{"formula": "W7Nb2", "sg": "#164", "xc": "optPBE-vdW", "atomic volume [Å³/atom]": 17}
{"formula": "V6AlGa", "sg": "P-4m2", "case": "-1% biaxial strain in the (001) plane", "xc": "DFT (PBEsol)", "lattice strain perpendicular to the (001) planes [%]": 2.131}